Calculated properties

mBEEF predicts that AgSnGaF6 (space group P312) has a cell volume per atom of 15.5 A^3/atom. GGA-PBEsol gives NaHgSbTe4 (space group I-4) a hole effective mass (harmonic mean over directions) of 0.898 m_0, a c11 of 15.59 GPa, a c12 of 6.05 GPa, a c13 of 6.95 GPa and a c33 of 9.56 GPa. rev-vdW-DF2 predicts that trigonal selenium (space group P3121) (biaxial ε_∥ = +4.5%, (0001) plane) (remark: doubtful: two programs disagree under rev-vdW-DF2) has an orientation-averaged phonon thermal conductivity at 300 K of 1.635 W/(m·K), a κ_ph(300 K) perpendicular to the c axis of 0.747 W/(m·K) and a directionally averaged lattice thermal conductivity at 300 K without isotope scattering of 1.663 W/(m·K). When unstrained Se (gray, P3121) is measured, the thermal conductivity is 1.31 W/(m K) (in the basal plane, 300 K). When unstrained Se (hexagonal, P3121) is measured, the thermal conductivity is 0.02 W/(cm K) (300 K). PBEsol+DMFT gives FeRh2In (space group P4/mmm) (at 6 GPa) a maximum PM-phase persistent d-shell moment of 2.977 μB and a largest instantaneous d-electron local moment of 3.108 μB.